crystal & space group & case & theory & remark & surface energy [J/m²] \\
\hline
NiCu3 & I4/mmm & (100) slab, 8.9 Å film & r2SCAN & - & 2.00 \\
Y5SiSe5 & C2/m & (100) slab, 12.1 Å film & HSE06 & doubtful: it includes the strain energy of another functional's geometry & 1.22 \\
ordered Mg0.25Cd0.25Zn0.5Te & R3m & (11-20) slab, 4.4 Å film & r2SCAN & - & 0.25 \\
Zn2GeTe4 & I-42m & (101) surface, 16.0 Å film & HSEsol & doubtful: it includes the strain energy of another functional's geometry & 0.28 \\
La3Pd & Cmcm & (110) slab, 7.3 Å film & r2SCAN & - & 0.95 \\
PtNi2Cu3 & P3m1 & (11-20) slab, 7.8 Å film & MACE-MPA-0 (machine-learned potential) & - & 1.82 \\
CsTl2NbTe4 & I-42m & (001) slab, 18.0 Å film & r2SCAN+D3(BJ) & - & 0.20 \\
Au4In3Sb3 & P3m1 & (11-20) slab, 9.1 Å film & HSE06 & doubtful: it includes the strain energy of another functional's geometry & 0.49 \\